Calculated properties

1. HfAl2O5 (amorphous), reaction Hf-O + H2 → Hf-H + H-O of one molecule with one Hf-O bond, one representative 2.11 Å bond, the attacked hafnium having 8 O neighbours and the leaving O having 2 Al and 1 Hf neighbours at 106° and 113° from the bond, at the transition state: r2SCAN+rVV10 (remark: a learned potential made the glass; other bonds change too; the attacked bond doesn't fully break) imaginary-mode wavenumber with the rest of the host held rigid 263 cm^-1, Hf(attacked)–O(leaving) distance 2.35 Å, interatomic distance from the attacked Hf center to the attacking H of the reacting molecule 1.90 Å, d(H_attacking–H_transferred) 1.09 Å, separation between the departing oxygen and the hydrogen being transferred 1.13 Å
2. the aqueous conversion of [La(C2H4NO2)2(H2O)5]⁺ (capped square antiprismatic, singlet, ligand bound by 2 amine N and 2 carboxyl O) to [La(C2H4NO2)2(H2O)6]⁺ (capped square antiprismatic, singlet, ligand bound by 1 amine N and 2 carboxyl O), balanced by liquid water; ligand, in any protonation state: glycinate: LC-ωPBE-D3(BJ)/SMD//B3LYP-D4 with no outer waters (remark: not checked against measurements) standard Gibbs free energy change at 25 °C 21.0 kJ mol⁻¹